amorphous In-Zn-O with In:Zn = 5:1, In atom (bonded to 5 O; to 6 O without the defect; 2.28 Å from the defect) at an O vacancy (charge 0; the missing O was bonded to 4 In; nearest metals In at 1.9 Å, In at 1.9 Å, In at 2.3 Å, In at 2.4 Å and In at 3.8 Å) / DFT (r2SCAN) (remark: not checked against measurements; a learned potential made the glass; it may ionize in a larger cell; with the core hole its sign may differ) / In 1s XPS binding energy shift (initial-state approximation) referenced to the mean of all In sites in the defect-free film 0.38 eV / defect-induced initial-state shift in the In 1s binding energy of the same atom 0.51 eV
amorphous In-Ga oxide (In:Ga = 3:1), In atom (bonded to 6 O; 3.14 Å from the defect) at interstitial H (charge -1; as a hydroxyl; nearest metals In at 2.5 Å, Ga at 2.7 Å, In at 2.8 Å, In at 2.8 Å and In at 3.1 Å) / DFT (r2SCAN) (remark: not checked against measurements; a learned potential made the glass; metals trap two of the electrons, and in HSE06 such forms are almost never as stable as charge +1; without the cell's charged background, about 0.2 eV higher per unit of positive charge; with the core hole its sign may differ) / In 1s XPS binding energy shift (initial-state approximation) referenced to the mean of all In sites in the defect-free film 0.38 eV / defect-induced initial-state shift in the In 1s binding energy of the same atom 0.04 eV
In2O3 in the amorphous phase, In atom (bonded to 6 O; 2.42 Å from the defect) at an O vacancy holding two H (charge +2; as one H on metal and a hydroxyl; the missing O was bonded to 4 In; nearest metals In at 2.0 Å, In at 2.3 Å, In at 2.4 Å, In at 2.9 Å and In at 4.0 Å) / DFT (r2SCAN) (remark: not checked against measurements; a learned potential made the glass; without the cell's charged background, about 0.2 eV higher per unit of positive charge; with the core hole its sign may differ) / In 1s XPS binding energy shift (initial-state approximation) referenced to the mean of all In sites in the defect-free film 0.01 eV / defect-induced initial-state shift in the In 1s binding energy of the same atom 0.57 eV
a-InGaZnO (In:Ga:Zn = 2:3:1), In atom (bonded to 5 O; 3.32 Å from the defect) at interstitial H (charge -1; as H on metal; nearest metals Ga at 1.9 Å, In at 1.9 Å, Ga at 3.0 Å, Ga at 3.2 Å and Ga at 3.3 Å) / DFT (r2SCAN) (remark: not checked against measurements; a learned potential made the glass; usually not the lowest form at this charge; without the cell's charged background, about 0.2 eV higher per unit of positive charge; with the core hole its sign may differ) / In 1s XPS binding energy shift (initial-state approximation) referenced to the mean of all In sites in the defect-free film -0.14 eV / defect-induced initial-state shift in the In 1s binding energy of the same atom -0.03 eV
a-InGaZnO (In:Ga:Zn = 1:3:2), In atom (bonded to 6 O; 2.93 Å from the defect) at interstitial H (charge -1; as a hydroxyl; nearest metals Zn at 2.7 Å, Ga at 2.7 Å, Ga at 2.9 Å, In at 2.9 Å and Ga at 3.2 Å) / DFT (r2SCAN) (remark: not checked against measurements; a learned potential made the glass; metals trap two of the electrons, and in HSE06 such forms are almost never as stable as charge +1; without the cell's charged background, about 0.2 eV higher per unit of positive charge; with the core hole its sign may differ) / In 1s XPS binding energy shift (initial-state approximation) referenced to the mean of all In sites in the defect-free film 0.08 eV / defect-induced initial-state shift in the In 1s binding energy of the same atom -0.06 eV
a-InGaZnO (In:Ga:Zn = 2:1:3), In atom (bonded to 5 O and 1 H; to 6 O without the defect; 1.97 Å from the defect) at an O vacancy holding one H (charge -1; as H on metal; the missing O was bonded to 3 In and 1 Zn; nearest metals In at 2.0 Å, In at 2.1 Å, Zn at 2.4 Å, Zn at 3.2 Å and Zn at 3.2 Å) / DFT (r2SCAN) (remark: not checked against measurements; a learned potential made the glass; it may ionize in a larger cell; metals trap two of the electrons, and in HSE06 such forms are almost never as stable as charge +1; includes a lasting rearrangement of the glass; without the cell's charged background, about 0.2 eV higher per unit of positive charge; with the core hole its sign may differ) / In 1s XPS binding energy shift (initial-state approximation) referenced to the mean of all In sites in the defect-free film -0.06 eV / defect-induced initial-state shift in the In 1s binding energy of the same atom 0.17 eV
a-InGaZnO (In:Ga:Zn = 3:1:1), In atom (bonded to 5 O; 4.00 Å from the defect) at interstitial H (charge +1; as a hydroxyl; nearest metals In at 2.4 Å, Zn at 2.6 Å, In at 2.6 Å, In at 2.9 Å and Ga at 3.0 Å) / DFT (r2SCAN) (remark: not checked against measurements; a learned potential made the glass; without the cell's charged background, about 0.2 eV higher per unit of positive charge; with the core hole its sign may differ) / In 1s XPS binding energy shift (initial-state approximation) referenced to the mean of all In sites in the defect-free film 0.24 eV / defect-induced initial-state shift in the In 1s binding energy of the same atom 0.20 eV
a-InGaZnO (In:Ga:Zn = 4:2:3), In atom (bonded to 5 O; 2.65 Å from the defect) at an O vacancy holding one H (charge -1; as H on metal; the missing O was bonded to 1 In, 1 Ga and 2 Zn; nearest metals Zn at 1.6 Å, Ga at 1.7 Å, Zn at 2.0 Å, In at 2.6 Å and Zn at 3.2 Å) / DFT (r2SCAN) (remark: not checked against measurements; a learned potential made the glass; it may ionize in a larger cell; metals trap two of the electrons, and in HSE06 such forms are almost never as stable as charge +1; without the cell's charged background, about 0.2 eV higher per unit of positive charge; with the core hole its sign may differ) / In 1s XPS binding energy shift (initial-state approximation) referenced to the mean of all In sites in the defect-free film -0.03 eV / defect-induced initial-state shift in the In 1s binding energy of the same atom -0.02 eV
amorphous In-Zn-O with In:Zn = 1:1, In atom (bonded to 5 O and 1 H; to 6 O without the defect; 2.00 Å from the defect) at an O vacancy with one H 4.6 Å away (charge -1; as H on metal; the missing O was bonded to 3 In and 1 Zn; the metals nearest to the vacant site are In at 1.7 Å, In at 2.3 Å, In at 2.5 Å, In at 2.5 Å and Zn at 3.5 Å) / DFT (r2SCAN) (remark: not checked against measurements; a learned potential made the glass; it may ionize in a larger cell; metals trap two of the electrons, and in HSE06 such forms are almost never as stable as charge +1; without the cell's charged background, about 0.2 eV higher per unit of positive charge; with the core hole its sign may differ) / In 1s XPS binding energy shift (initial-state approximation) referenced to the mean of all In sites in the defect-free film 0.25 eV / defect-induced initial-state shift in the In 1s binding energy of the same atom 0.21 eV
amorphous In-Zn-O with In:Zn = 2:1, In atom (bonded to 6 O; 2.93 Å from the defect) at an O vacancy holding two H (charge +2; as one H on metal and a hydroxyl; the missing O was bonded to 4 In; nearest metals In at 2.1 Å, In at 2.3 Å, In at 2.3 Å, In at 2.7 Å and Zn at 3.7 Å) / DFT (r2SCAN) (remark: not checked against measurements; a learned potential made the glass; without the cell's charged background, about 0.2 eV higher per unit of positive charge; with the core hole its sign may differ) / In 1s XPS binding energy shift (initial-state approximation) referenced to the mean of all In sites in the defect-free film 0.33 eV / defect-induced initial-state shift in the In 1s binding energy of the same atom -0.02 eV
amorphous In-Ga oxide (In:Ga = 2:1), In atom (bonded to 5 O; 3.91 Å from the defect) at an O vacancy with one H 4.4 Å away (charge +1; as H on metal; the missing O was bonded to 1 In and 2 Ga; the metals nearest to the vacant site are Ga at 2.1 Å, Ga at 2.5 Å, In at 2.7 Å, In at 3.1 Å and Ga at 3.2 Å) / DFT (r2SCAN) (remark: not checked against measurements; a learned potential made the glass; without the cell's charged background, about 0.2 eV higher per unit of positive charge; with the core hole its sign may differ) / In 1s XPS binding energy shift (initial-state approximation) referenced to the mean of all In sites in the defect-free film 0.12 eV / defect-induced initial-state shift in the In 1s binding energy of the same atom 0.01 eV
amorphous In-Ga-Zn oxide (In:Ga:Zn = 2:1:1), In atom (bonded to 5 O; 3.00 Å from the defect) at an O vacancy (charge 0; the missing O was bonded to 1 In and 2 Ga; nearest metals Ga at 1.1 Å, Ga at 1.7 Å, In at 2.6 Å, In at 3.0 Å and Zn at 3.3 Å) / DFT (r2SCAN) (remark: not checked against measurements; a learned potential made the glass; with the core hole its sign may differ) / In 1s XPS binding energy shift (initial-state approximation) referenced to the mean of all In sites in the defect-free film 0.41 eV / defect-induced initial-state shift in the In 1s binding energy of the same atom 0.01 eV
low-density amorphous InGaZnO4 (4.75 g/cm³), In atom (bonded to 5 O; 3.94 Å from the defect) at interstitial H (charge -1; as a hydroxyl; nearest metals In at 2.5 Å, Zn at 2.7 Å, Zn at 2.7 Å, In at 3.6 Å and Ga at 3.6 Å) / DFT (r2SCAN) (remark: not checked against measurements; a learned potential made the glass; metals trap two of the electrons, and in HSE06 such forms are almost never as stable as charge +1; without the cell's charged background, about 0.2 eV higher per unit of positive charge; with the core hole its sign may differ) / In 1s XPS binding energy shift (initial-state approximation) referenced to the mean of all In sites in the defect-free film -0.40 eV / defect-induced initial-state shift in the In 1s binding energy of the same atom -0.13 eV
amorphous In-Ga-Zn oxide (In:Ga:Zn = 10:1:1), In atom (bonded to 5 O; to 6 O without the defect; 2.39 Å from the defect) at an O vacancy (charge +2; the missing O was bonded to 2 In and 1 Zn; nearest metals In at 2.4 Å, Zn at 2.5 Å, In at 2.6 Å, In at 3.3 Å and In at 3.6 Å) / DFT (r2SCAN) (remark: not checked against measurements; a learned potential made the glass; the structure isn't a minimum in HSE06; includes a lasting rearrangement of the glass; without the cell's charged background, about 0.2 eV higher per unit of positive charge; with the core hole its sign may differ) / In 1s XPS binding energy shift (initial-state approximation) referenced to the mean of all In sites in the defect-free film 0.32 eV / defect-induced initial-state shift in the In 1s binding energy of the same atom 0.27 eV
amorphous In-Ga-O with In:Ga = 1:2, In atom (bonded to 5 O; 3.29 Å from the defect) at an O vacancy holding one H (charge +1; as H on metal; the missing O was bonded to 2 Ga; nearest metals Ga at 1.8 Å, Ga at 2.0 Å, Ga at 2.7 Å, In at 3.3 Å and In at 3.6 Å) / DFT (r2SCAN) (remark: not checked against measurements; a learned potential made the glass; without the cell's charged background, about 0.2 eV higher per unit of positive charge; with the core hole its sign may differ) / In 1s XPS binding energy shift (initial-state approximation) referenced to the mean of all In sites in the defect-free film 0.41 eV / defect-induced initial-state shift in the In 1s binding energy of the same atom -0.01 eV
a-InGaZnO (In:Ga:Zn = 4:1:1), In atom (neighbours O at 2.11, 2.14, 2.15, 2.27 and 2.35 Å; H at 1.93 Å; nearest metal In at 3.19 Å; 1.93 Å from the defect) at an O vacancy holding one H (charge +1; as H on metal; the missing O was bonded to 4 In; nearest metals In at 2.1 Å, In at 2.2 Å, In at 2.3 Å, In at 2.8 Å and In at 3.8 Å) / DFT (r2SCAN) (remark: not checked against measurements; a learned potential made the glass; without the cell's charged background, about 0.2 eV higher per unit of positive charge; with the core hole its sign may differ) / In 1s XPS binding energy shift (initial-state approximation) referenced to the mean of all In sites in the defect-free film 0.39 eV / defect-induced initial-state shift in the In 1s binding energy of the same atom 0.31 eV
amorphous In-Ga-O with In:Ga = 1:1, In atom (bonded to 7 O; to 6 O without the defect; 3.56 Å from the defect) at an O vacancy with one H 3.2 Å away (charge -1; as H on metal; the missing O was bonded to 3 In and 1 Ga; the metals nearest to the vacant site are Ga at 1.7 Å, In at 1.8 Å, In at 2.5 Å, Ga at 3.6 Å and Ga at 3.7 Å) / DFT (r2SCAN) (remark: not checked against measurements; a learned potential made the glass; metals trap two of the electrons, and in HSE06 such forms are almost never as stable as charge +1; without the cell's charged background, about 0.2 eV higher per unit of positive charge; with the core hole its sign may differ) / In 1s XPS binding energy shift (initial-state approximation) referenced to the mean of all In sites in the defect-free film 0.46 eV / defect-induced initial-state shift in the In 1s binding energy of the same atom 0.02 eV
amorphous In-Zn-O with In:Zn = 1:2, In atom (bonded to 6 O; 2.59 Å from the defect) at interstitial H (charge -1; as a hydroxyl; nearest metals In at 2.5 Å, In at 2.6 Å, In at 2.8 Å, In at 2.9 Å and In at 3.3 Å) / DFT (r2SCAN) (remark: not checked against measurements; a learned potential made the glass; metals trap two of the electrons, and in HSE06 such forms are almost never as stable as charge +1; includes a lasting rearrangement of the glass; without the cell's charged background, about 0.2 eV higher per unit of positive charge; with the core hole its sign may differ) / In 1s XPS binding energy shift (initial-state approximation) referenced to the mean of all In sites in the defect-free film -0.13 eV / defect-induced initial-state shift in the In 1s binding energy of the same atom 0.14 eV